Relaxed structures from a DFT study of Se on P's site next to a vacancy of P in InP (F-43m)

They can include metastable forms, forms that only their symmetry keeps from distorting, and reference structures, such as a clean host or a free molecule. Many lattices were held, and may come from another functional. Learned potentials proposed many of the starting structures, and made any amorphous part.

A supercell with the defect (108 In, 106 P and 1 Se atoms, charge +1, net moment 1 μB), relaxed in HSE06:
215
Lattice="0 0 17.7201 0 17.7203 0 -17.7203 0 0" pbc="T T T"
In -5.903 5.924 0
In -8.854 8.868 0.001
In -2.937 8.885 0.011
In -11.817 11.81 0
In -5.893 11.82 0.008
In -14.803 14.737 0.043
In -17.691 11.912 0.117
P -4.459 1.49 1.447
P -16.285 1.509 1.459
P -10.329 1.48 1.474
P -13.29 4.437 1.474
P -7.387 4.442 1.466
P -1.484 4.449 1.463
P -16.245 7.394 1.475
P -10.337 7.39 1.472
P -4.421 7.403 1.473
P -13.294 10.332 1.47
P -7.373 10.341 1.477
P -1.453 10.357 1.495
P -10.327 13.284 1.467
P -4.412 13.301 1.5
P -13.256 16.211 1.47
P -7.386 16.245 1.473
Se -1.382 16.194 1.589
P -16.288 13.456 1.67
In -14.55 0.223 2.73
In -11.786 2.982 2.943
In -14.766 5.922 2.949
In -8.851 5.925 2.949
In -14.768 11.821 2.931
In -8.851 0.006 2.952
In -3.033 0.065 2.982
In -5.922 2.968 2.953
In -0.028 2.999 2.966
In -2.957 5.925 2.954
In -17.707 8.87 2.969
In -11.815 8.862 2.954
In -5.877 8.889 2.96
In -8.854 11.81 2.955
In -2.869 11.877 2.975
In -11.772 14.742 2.982
In -5.912 14.777 2.96
In -17.179 14.995 3.707
P -7.38 1.475 4.431
P -1.496 1.495 4.406
P -16.248 4.446 4.426
P -10.324 4.441 4.436
P -4.434 4.437 4.422
P -13.29 7.387 4.432
P -7.365 7.397 4.424
P -1.475 7.392 4.43
P -16.238 10.349 4.44
P -10.317 10.317 4.426
P -4.386 10.379 4.425
P -13.234 13.23 4.414
P -7.379 13.286 4.431
P -10.312 16.242 4.431
P -4.42 16.23 4.444
P -13.271 1.493 4.463
P -1.38 13.375 4.461
In -0.017 17.562 5.691
In -14.852 14.655 5.784
In -8.865 2.941 5.91
In -14.812 2.954 5.916
In -2.969 2.968 5.916
In -11.823 5.904 5.91
In -5.913 5.905 5.909
In -0.006 5.919 5.912
In -8.852 8.847 5.911
In -14.768 8.864 5.908
In -2.959 8.86 5.909
In -11.779 11.777 5.926
In -5.904 11.805 5.911
In -0.021 11.79 5.939
In -2.943 14.74 5.938
In -8.848 14.755 5.915
In -11.814 17.668 5.914
In -5.906 17.715 5.91
P -16.295 1.367 7.259
P -13.383 16.189 7.285
P -10.354 1.458 7.374
P -4.43 1.472 7.383
P -13.306 4.414 7.377
P -7.391 4.422 7.383
P -1.472 4.426 7.38
P -16.242 7.384 7.387
P -10.338 7.375 7.385
P -4.433 7.38 7.385
P -13.283 10.323 7.393
P -7.384 10.331 7.387
P -1.489 10.314 7.406
P -16.251 13.253 7.412
P -10.329 13.285 7.389
P -4.441 13.281 7.398
P -7.383 16.243 7.388
P -1.455 16.238 7.367
In -2.939 0 8.846
In -17.717 2.894 8.797
In -11.859 14.759 8.813
In -14.794 17.695 8.802
In -11.826 2.941 8.854
In -5.91 2.95 8.859
In -14.772 5.899 8.86
In -8.863 5.9 8.861
In -2.952 5.905 8.861
In -11.811 8.849 8.868
In 0.001 8.849 8.871
In -5.908 8.856 8.865
In -14.755 11.792 8.879
In -8.856 11.81 8.869
In -2.96 11.806 8.87
In -5.91 14.765 8.868
In 0.001 14.758 8.861
In -8.871 17.714 8.857
P -13.319 1.449 10.297
P -7.393 1.47 10.329
P -1.469 1.471 10.325
P -16.26 4.394 10.3
P -10.345 4.418 10.327
P -4.433 4.428 10.331
P -13.297 7.376 10.338
P -7.389 7.38 10.335
P -1.476 7.377 10.344
P -16.246 10.324 10.347
P -10.337 10.332 10.341
P -4.433 10.33 10.346
P -13.289 13.288 10.337
P -7.386 13.29 10.345
P -1.476 13.286 10.335
P -16.244 16.241 10.326
P -10.367 16.231 10.303
P -4.421 16.247 10.326
In -5.908 -0.002 11.801
In -14.775 2.938 11.789
In -8.866 2.95 11.807
In -2.948 2.955 11.8
In -17.714 5.893 11.804
In -11.815 5.9 11.809
In -5.908 5.909 11.811
In -14.767 8.854 11.824
In -8.859 8.858 11.816
In -2.949 8.86 11.822
In -17.718 11.814 11.814
In -11.812 11.812 11.819
In -5.905 11.813 11.823
In -14.772 14.765 11.806
In -8.883 14.766 11.8
In -2.953 14.765 11.806
In -17.715 17.716 11.802
In -11.83 17.713 11.788
P -16.246 1.47 13.287
P -10.351 1.467 13.271
P -4.433 1.479 13.277
P -13.303 4.418 13.274
P -7.391 4.43 13.283
P -1.478 4.431 13.287
P -16.258 7.391 13.3
P -10.34 7.383 13.288
P -4.432 7.387 13.292
P -13.297 10.34 13.299
P -7.385 10.335 13.295
P -1.47 10.343 13.298
P -16.243 13.291 13.292
P -10.341 13.293 13.3
P -4.42 13.293 13.299
P -13.293 16.242 13.285
P -7.393 16.244 13.275
P -1.474 16.246 13.282
In -8.867 0.003 14.748
In -2.957 0.002 14.743
In -14.763 -0.001 14.757
In -11.816 2.954 14.752
In -5.907 2.96 14.757
In 0.002 2.956 14.753
In -14.767 5.911 14.752
In -8.859 5.91 14.763
In -2.947 5.92 14.766
In -17.711 8.894 14.794
In -11.813 8.862 14.765
In -5.902 8.867 14.771
In -14.772 11.817 14.782
In -8.858 11.815 14.769
In -2.939 11.82 14.78
In -11.827 14.766 14.773
In -5.913 14.769 14.756
In 0 14.771 14.754
P -13.292 1.473 16.245
P -7.396 1.482 16.228
P -1.494 1.486 16.236
P -16.257 4.441 16.235
P -10.342 4.432 16.236
P -4.434 4.442 16.238
P -13.299 7.388 16.238
P -7.385 7.39 16.243
P -1.473 7.402 16.248
P -10.335 10.339 16.245
P -7.374 13.292 16.247
P -16.232 16.23 16.246
P -10.329 16.238 16.237
P -4.432 16.265 16.24
P -4.421 10.345 16.251
P -16.261 10.397 16.3
P -13.305 13.3 16.267
P -1.448 13.303 16.267
In -17.697 0.027 17.648
In -11.785 0.011 17.697
In -5.934 0.003 17.705
In -14.755 2.989 17.689
In -8.86 2.964 17.709
In -2.963 2.973 17.716
In -11.811 5.918 17.71
In 0 5.926 17.718
In -14.773 8.869 17.712
In -2.994 14.739 17.681
In -8.854 14.762 17.717
